First-principles data

1. titanium cobalt germanide TiCoGe in F$\bar{4}$3m: DFT (r2SCAN) density 6.70 g/cm³, energy above competing phases 121 meV/atom, cohesive energy 4.87 eV/atom, states at Fermi level 0.88 per eV per atom
2. CuMgTeSe3O10 in P-1: r2SCAN+U+rVV10 density 4.69 g/cm³, energy above competing phases 35 meV/atom